Calculated properties

DFT-HSE06 run on wurtzite GaN (P63mc), Be on Ga's site next to Fe on Ga's site, charge 0, spin 3, about C1 symmetry, nucleus: Ga with 4 N at 1.93 to 1.95 Å, 4.5 Å from the atom with the most spin (remark: a state with opposed spins is lower; not HSE06's ground state; the isotropic part lacks core polarization) finished: A_iso(⁶⁹Ga) = -16.1 MHz, ⁶⁹Ga anisotropic hyperfine parameter b (A∥ = a + 2b) = 0.16 MHz
r²SCAN on HSE06 geometries run on zinc-blende GaAs (F-43m), O on As's site next to Se on As's site, charge +1, spin 1/2, about Cs symmetry, nucleus: Ga with 4 As at 2.44 to 2.46 Å, 4.09 Å from the atom with the most spin, mean of 2 alike (remark: this charge is never the stable one; the isotropic part lacks core polarization; in a test radical the isotropic part was over 25% off the all-electron value) finished: A_iso(⁶⁹Ga) = 89.1 MHz, ⁶⁹Ga anisotropic hyperfine parameter b (A∥ = a + 2b) = 6.77 MHz
DFT-HSE06 run on beta-gallia (C2/m), pair made of a carbon substitutional on oxygen and a lithium substitutional on gallium, charge +1, spin 1/2, on the Ga site with 6 O at a mean 2.00 Å and the O site with 4 Ga at a mean 2.01 Å, about Cs symmetry, nucleus: Ga with 5 O at 1.91 to 2.00 Å, 3.41 Å from the atom with the most spin, mean of 2 alike (remark: this charge is never the stable one; the isotropic part lacks core polarization) finished: A_iso(⁶⁹Ga) = 20.9 MHz, ⁶⁹Ga anisotropic hyperfine parameter b (A∥ = a + 2b) = 1.53 MHz